Computed values

crystal & case & method & remark & Hill bulk modulus [GPa] & Hill shear modulus [GPa] \\
\hline
polar orthorhombic (Pca21) Hf0.5Zr0.5O2 with La on 6.25% of the cation sites and P on 6.25% of the cation sites & stress-free, one quasi-random Hf14Zr14La2P2O64 cell & DFT-PBEsol & not checked against measurements; the polar phase is strongly distorted; a more distorted form of the stress-free polar phase is lower; uncertain, as one strain is very soft & 136 & 49 \\
polar orthorhombic (Pca21) HfO$_2$ with Fe on 18.8% of the cation sites and compensating vacancies on 4.69% of the O sites & fully relaxed, single Hf$_{26}$Fe$_6$O$_{61}$ SQS & DFT-HSE06 & not checked against measurements & 164 & 82 \\
polar orthorhombic (Pca21) ZrO$_2$ with Al on 18.8% of the cation sites and compensating vacancies on 4.69% of the O sites & fully relaxed, single Zr$_{26}$Al$_6$O$_{61}$ SQS & DFT (LDA) & not checked against measurements; the polar phase is strongly distorted & 193 & 72 \\
Hf$_{0.5}$Zr$_{0.5}$O$_2$:Ti (Pca2₁, Ti on 9.38% of cation sites) & fully relaxed, single Zr$_{15}$Hf$_{14}$Ti$_3$O$_{64}$ SQS & DFT-PBEsol & not checked against measurements & 164 & 99 \\
polar orthorhombic (Pca21) ZrO$_2$ with Pb on 3.12% of the cation sites and compensating vacancies on 1.56% of the O sites & fully relaxed, single Zr$_{31}$PbO$_{63}$ SQS & DFT-PBEsol & not checked against measurements & 193 & 97 \\
polar orthorhombic (Pca21) ZrO$_2$ with Sb on 12.5% of the cation sites and compensating vacancies on 3.12% of the O sites & fully relaxed, single Zr$_{28}$Sb$_4$O$_{62}$ SQS & DFT-r2SCAN & not checked against measurements; uncertain, as one strain is very soft & 96 & 43 \\
polar orthorhombic Hf$_{0.75}$Zr$_{0.25}$O$_2$ (S.G. 29, Pca21), 6.25% O site vacancies, uncompensated & fully relaxed, single Hf$_{24}$Zr$_8$O$_{60}$ SQS & DFT-HSE06 & not checked against measurements & 206 & 110 \\
Hf$_{0.5}$Zr$_{0.5}$O$_2$:Sn (Pca2₁, Sn on 18.8% of cation sites) & fully relaxed, single Hf$_{13}$Zr$_{13}$Sn$_6$O$_{64}$ SQS & DFT-PBEsol & not checked against measurements; uncertain, as one strain is very soft & 155 & 94 \\
P42/nmc tetragonal HfO$_2$, Bi on 12.5% of cation sites, compensating O vacancies on 3.12% of O sites & fully relaxed, single Hf$_{28}$Bi$_4$O$_{62}$ SQS & r²SCAN+rVV10 & not checked against measurements; the tetragonal cell is distorted, and is tetragonal only on average & 197 & 69 \\
polar orthorhombic (Pca21) Hf0.5Zr0.5O2 with W on 12.5% of the cation sites and compensating vacancies on 6.25% of the cation sites & stress-free, one quasi-random Zr14Hf12W4O64 cell & DFT-PBEsol & not checked against measurements; the polar phase is strongly distorted; uncertain, as one strain is very soft & 149 & 65 \\
Ce-doped monoclinic ZrO$_2$ (P21/c) with 12.5% of the cations substituted and the dopants clustered on neighboring sites & Zr$_{28}$Ce$_4$O$_{64}$ cell at its equilibrium lattice parameters & r²SCAN+rVV10 & not checked against measurements & 140 & 81 \\
ZrO$_2$:Ce (Pca2₁, Ce on 12.5% of cation sites) & fully relaxed, single Zr$_{28}$Ce$_4$O$_{64}$ SQS & DFT-r2SCAN & not checked against measurements & 201 & 96 \\
polar orthorhombic (Pca21) Hf$_{0.5}$Zr$_{0.5}$O$_2$ with Eu on 6.25% of the cation sites and compensating vacancies on 1.56% of the O sites & fully relaxed, single Hf$_{15}$Zr$_{15}$Eu$_2$O$_{63}$ SQS & DFT-HSE06 & not checked against measurements & 204 & 103 \\
Cd-doped m-Hf$_{0.5}$Zr$_{0.5}$O$_2$ (P21/c), 9.38 cat% Cd, with 4.69% compensating O vacancies & fully relaxed, single Zr$_{15}$Hf$_{14}$Cd$_3$O$_{61}$ SQS & r²SCAN+rVV10 & not checked against measurements & 195 & 83 \\
polar orthorhombic (Pca21) HfO$_2$ with Yb on 18.8% of the cation sites and compensating vacancies on 4.69% of the O sites & fully relaxed, single Hf$_{26}$Yb$_6$O$_{61}$ SQS & r²SCAN+rVV10 & not checked against measurements; the polar phase is strongly distorted; a more distorted form of the stress-free polar phase is lower & 206 & 85 \\
Hf$_{0.25}$Zr$_{0.75}$O$_2$:Ge (Pca2₁, Ge on 3.12% of cation sites) & fully relaxed, single Zr$_{24}$Hf$_7$GeO$_{64}$ SQS & DFT-HSE06 & not checked against measurements & 197 & 102 \\